Within VASP (r2SCAN), GaP with 1×10¹⁵ cm⁻³ Be at +0.45% strain (remark: the next with an even envelope) is found to have an energy difference between the ground state and the next level of 26.0 meV.
ZrSn2 (space group Fddd) was studied in r²SCAN, where its formation enthalpy equals -0.43 eV per atom.
CsTiPt₅Pb₂ (space group P4/mmm) was studied in a learned potential, which relaxed it where DFT didn't, where its average atomic volume at the MLIP-relaxed geometry equals 22.07 Å3/atom, its formation energy of the structure optimised solely with a machine-learnt potential equals -0.541 eV per atom and its ΔE_hull from MLFF-only structural relaxation equals -30 meV per atom.
Within r²SCAN, AcAgSi (space group I4₁md) is found to have a mean atomic volume of 25.7 Å3/atom.
the (101̄1) twin boundary in Re with co-segregated Ni and Si was studied in our DFT code (PBE), where its γGB equals -0.541 J/m2, its work of separation (WoS) equals 5.53 J/m2 and its embrittling potency of the solute equals 0.840 eV per solute.
Within r2SCAN+rVV10, GaZrCl (space group P4/nmm) is found to have a magnetization M of 0.00 Bohr magnetons per atom.
Within HSE, HgSn₇F₃₂ (space group P4/mmm) is found to have a theoretical band gap in the presence of spin-orbit coupling of 1.74 eV.
Within effective-mass theory with HSE06 parameters and dopant level, Si with 3×10¹³ cm⁻³ Ga at +0.3% strain is found to have an E_bind of 46.5 meV.
Within r²SCAN, LaCu₅ (space group Cmcm) is found to have an energy relative to competing phases of 37 meV per atom and a density of states at the Fermi energy of 0.48 per eV per atom.
diamond (C) doped with boron to 10^19 cm⁻³ at a growth temperature of 1700 °C was studied in our DFT code (r2SCAN), where its common logarithm of the number of holes per cubic centimeter equals 17.80, its log₁₀(solubility/cm⁻³) equals 20.28 and its μ − μ_sat equals -1.06 eV.
Li–O in GaN was studied in HSE06 with charge correction, and PBE+U band edges corrected to HSE06, where its defect level (VBM = 0) equals 0.9438 eV.
Within our DFT code (LDA, rigid bands), Br|Si2Ge2|CN with 6×10¹² electrons per cm² is found to have a Stark shift of Eg of -122 meV.
The (311) surface of double perovskite Ba2YSbO6 (space group Fm-3m) was studied in r²SCAN (remark: may be polar), where its specific surface energy equals 1.50 J/m2.
TlCuZr2Se4 (space group R3m) was studied in HSE, where its theoretical energy gap equals 0.00 eV.
Within r²SCAN, the (001) face of IrPtSi₃ (space group Pnma) is found to have a vacuum work function of 4.89 eV.
Within r²SCAN, TbPtIn (space group P6̄2m) is found to have a theoretical density of 11.93 g/cm³, an energy relative to competing phases of -70 meV per atom and a density of states at the Fermi energy of 0.75 per eV per atom.
TiGeO₄ (space group Pnc2) was studied in r²SCAN, where its mean atomic volume equals 9.7 Å3/atom.
Li₂ThTe₃ (space group C2/m) was studied in HSE, where its theoretical minimum direct energy gap equals 1.85 eV.
MgO: MgO with 1 C, 1 O and 3 H added, and 1 Mg removed, in charge state +1, structure d65815 was studied in r²SCAN, where its relative energy (starting structure = 0) equals 0.43 eV.
Within the study of a defect (r2SCAN+rVV10, against HSE06's band edges), interstitial H in Tl2CO3 (space group C2/m) is found to have a defect formation energy for a midgap Fermi level, minimized over the allowed atomic chemical potentials of 0.48 eV.
GaSe, doped with 10^16.6 cm⁻³ Cd and 10^16 cm⁻³ O, grown at 575 °C with anion share 1 and 10^0 bar of hydrogen was studied in VASP (PBEsol with hybrid band edges), where its common logarithm of the number of holes per cubic centimeter equals 16.08, its common logarithm of the compensating charge per cubic centimetre equals 15.55, its log₁₀(solubility/cm⁻³) equals 16.38 and its μ − μ_sat equals 0.0719 eV.
Within r2SCAN+rVV10, the (0001) face of MgHf₂ (space group P3̄m1) is found to have a specific surface energy of 1.10 J/m2.
chalcopyrite CuFeS₂ was studied in r2SCAN+rVV10, where its largest local moment equals 3.34 Bohr magnetons, its spontaneous magnetization equals 0.00 T and its E(lowest non-FM order) − E(FM) equals -400 meV per magnetic atom. In the lab, it shows an ordered moment of 3.85 μB (for Fe).
demartinite (K₂SiF₆) was studied in r²SCAN, where its formation enthalpy equals -3.42 eV per atom. Experiment gives K2SiF6 (Fm-3m) a formation enthalpy of -2956 kJ/mol (298 K).